{"compound": "the gas-phase dissociative electron attachment e⁻ + GeMe3Br → GeMe2Br + CH3⁻", "method": "r2SCAN-D4//ωB97X-D3(BJ)", "remark": "not checked against measurements", "thermochemical threshold energy at 0 K [eV]": 3.23}
{"compound": "gas-phase dissociative ionization e⁻ + IrCp(CO)(CNMe) → IrCp(CNMe)⁺ + CO + 2 e⁻", "system": "CNMe: methyl isocyanide", "method": "r2SCAN-D4//ωB97X-D3(BJ)", "remark": "not checked against measurements", "thermochemical threshold energy at 0 K [eV]": 9.33}
{"compound": "gas-phase DI process e⁻ + Al(OAc) → Al + OAc⁺ + 2e⁻ accompanied by isomerization of the fragment ion", "method": "ωB97M-V//ωB97X-D3(BJ)", "remark": "not checked against measurements", "thermochemical threshold energy at 0 K [eV]": 13.12}
{"compound": "electron-induced dipolar dissociation of gaseous ClO₃F into F⁻ and ClO₃⁺", "method": "B2GP-PLYP-D3(BJ)//ωB97X-D3(BJ)", "remark": "not checked against measurements", "thermochemical threshold energy at 0 K [eV]": 10.17}